- bare TiN(100), reaction Ru(chd)(CO)3 → C9H7O3Ru* + H* (by C-H scission, on the surface's metal atoms; Ru(chd)(CO)3 = tricarbonyl(1,3-cyclohexadiene)ruthenium) at a full inhibitor layer of ethanol (bound by EtOH → C2H5O* + ½ H2; 6.7 per nm²), 1.78 nm² cell, gas at 10 Pa: transition-state theory on optB88-vdW//r²SCAN+rVV10 (remark: not checked against measurements; from a constrained structure, not a true saddle; with estimated vibrations) decadic logarithm of the reaction probability per incident molecule at 250 °C -35.1